Simulation summary

Compound & Space group & System & Method & Remark & ΔE$_f$ [eV atom⁻¹] \\
\hline
CaLa2TiP4 & P2/m & - & DFT-PBEsol & - & -1.23 \\
Bi$_3$CuSiSe$_7$ & #173 & - & PET-MAD-S 1.6+D3(BJ) (machine-learned potential) & - & -0.39 \\
SnTiHfS6 & R-3 & R-3 order with 100% unlike pairs & DFT (LDA) & doubtful: it includes the strain energy of another functional's geometry & -1.24 \\
InAlNSb & #26 & - & DFT-PBEsol & - & -0.19 \\
ordered Hf$_{0.75}$Zr$_{0.25}$S$_2$ & #166 & - & HSE06+D3(BJ) & doubtful: it includes the strain energy of another functional's geometry & -1.84 \\
Ge$_4$RuP$_4$ & #1 & - & DFT (r2SCAN) & - & -0.26 \\
PtTa$_2$Te$_6$ & #12 & - & DFT (LDA) & doubtful: it includes the strain energy of another functional's geometry & -0.36 \\
CuSeF & C2/m & - & r2SCAN+D3(BJ) & - & -0.73 \\
sodium thioarsenate & #31 & - & hybrid DFT (HSE06) & - & -0.82 \\
ScRhSnAl4 & P4/mmm & - & DFT (r2SCAN) & - & -0.61 \\
Sn$_2$Ge$_3$C & #8 & - & DFT (r2SCAN) & - & 0.34 \\
Sc$_2$CuAlO$_5$ & #156 & - & hybrid DFT (HSE06) & doubtful: it includes the strain energy of another functional's geometry & -2.70 \\
VNiSi & #189 & - & DFT-PBEsol & not the ground state & -0.61 \\
ordered RhAl$_{0.5}$In$_{0.5}$ & #164 & - & MS2 & doubtful: it includes the strain energy of another functional's geometry & -0.76 \\
K3NbSe2Te2 & Fmm2 & - & PET-OMat-S (machine-learned potential) & - & -0.96 \\
SmNaO2 & R-3m & - & DFT-PBEsol & - & -2.40 \\